Within PBEsol on HSE06 geometries, interstitial O (charge -2; 1.8 Å into the amorphous Al2O3 from the interface; nearest its centre are O at 0.0 Å, Al at 1.8 Å and Al at 1.9 Å) in a stack of amorphous Al2O3 on amorphous InGaZnO4 (remark: atoms' shifts narrowly missed their lab check; one small model of the interface; includes a wider rearrangement of the stack; atoms move off their sites) is found to have a defect-induced Al 2p core-level binding-energy shift without final-state effects, for an individual atom 1.8 Å from the defect centre of -0.43 eV, a defect-induced Al 2p core-level binding-energy shift without final-state effects, for an individual atom 1.9 Å from the defect centre of -0.14 eV, a defect-induced In 3d core-level binding-energy shift without final-state effects, for an individual atom 2.2 Å from the defect centre of -0.04 eV, a defect-induced O 1s core-level binding-energy shift without final-state effects, for an individual atom 2.5 Å from the defect centre of -0.55 eV, a defect-induced O 1s core-level binding-energy shift without final-state effects, for an individual atom 2.6 Å from the defect centre of -0.73 eV and a defect-induced Al 2p core-level binding-energy shift without final-state effects, for an individual atom 2.7 Å from the defect centre of -0.63 eV.
An O vacancy (charge 0; 2.9 Å into the amorphous Al2O3 from the interface at the Si face (0001) of 4H-SiC; nearest its centre are Al at 1.6 Å, Al at 1.7 Å and Al at 2.2 Å) in a stack of 4H-SiC(0001)/Al$_{2}$O$_{3}$ interface structure was studied in PBEsol on HSE06 geometries (remark: atoms' shifts narrowly missed their lab check; one small model of the interface), where its defect-induced Al 2p core-level binding-energy shift without final-state effects, for an individual atom 3.1 Å from the defect centre equals -0.13 eV, its initial-state contribution to the defect-induced O 1s binding-energy shift ΔE$_{B}$ of an individual atom 3.2 Å from the defect center (algebraically lower of 2 distinct shifts at that distance) equals -0.17 eV, its defect-induced chemical shift of the oxygen 1s binding energy (initial state, one atom, higher-valued of 2 environments at 3.2 Å from the defect centre) equals 0.10 eV and its defect-induced O 1s core-level binding-energy shift without final-state effects, for an individual atom 3.3 Å from the defect centre equals 0.21 eV.